First-principles data

| Compound | Symmetry | Case | Theory | Remark | Substitutional energy [eV] |
|---|---|---|---|---|---|
| Fe2 In1 Zr2 | #127 | substitutional Na on the Zr site (Na_{Zr}), 1 of 12 replaced | HSE06 hybrid DFT | doubtful | 1.68 |
| ω-titanium | - | substitutional Bi (Bi_{Ti}) (11-fold site), 1 of 36 replaced | SevenNet-l3i5 (machine-learned potential) | - | -0.69 |
| Ag1 S4 Zr2 | #227 | substitutional Se on the S site (Se_{S}), 1 of 32 replaced | r²SCAN+D3(BJ)-ATM | - | 0.56 |
| orthorhombic zinc germanium nitride | #33 | substitutional Sn on the Ge site (Sn_{Ge}), 1 of 8 replaced | LAK | doubtful: it includes the strain energy of another functional's geometry | 0.98 |